DFT results

With r2SCAN ΔSCF on r2SCAN+rVV10 geometries, we obtain for a C atom (in C8H21N2Si; bonded to 2 H, C and N; one of 4 alike) of reacted SiH2(NEt2)2 (split into C8H21N2Si (on N and Si) and H (on Si)) on adsorbate-free β-Si3N4(0001) (surface coverage 0.67 nm⁻²) (remark: not checked against measurements; the surface is metastable, as it has a lower form; other products may be lower) a C 1s core-level shift (CLS) vs. gas-phase BDEAS C bonded to 2 H, N and C of 0.62 eV, an initial-state part of the C 1s shift (relative to C bonded to 2 H, N and C in gaseous SiH2(NEt2)2) of 1.89 eV and a final-state (screening) part of the C 1s shift (relative to C bonded to 2 H, N and C in gaseous SiH2(NEt2)2) of -1.27 eV.
Calculations on a C atom (in C2H6HfN; bonded to 3 H and N; one of 2 alike) of the adsorbed product of the step O-H* + (O)2Hf(NMe2)2* → (O)3Hf(NMe2)* + HNMe2 (earlier: Hf(NMe2)4 binds at O-H and loses NMe2 as HNMe2, then the grafted group loses NMe2 as HNMe2 to another O-H) on hydroxylated m-HfO2(001) slab with 7.6 bridge-bonded OH per nm² of surface (surface coverage 0.95 nm⁻²) with r2SCAN ΔSCF on r2SCAN+rVV10 geometries (remark: not checked against measurements; the product may have lower forms) yield a core-level C 1s binding-energy shift relative to C bonded to 3 H and N in gaseous Hf(NMe2)4, a mean over 8 such atoms of -0.72 eV, an initial-state part of the C 1s shift relative to C bonded to 3 H and N in gaseous Hf(NMe2)4, a mean over 8 such atoms of -0.04 eV and a ΔE_FS(C 1s) vs. ⟨C(3 H, N)⟩ over 8 atoms in Hf(NMe2)4(g) of -0.68 eV.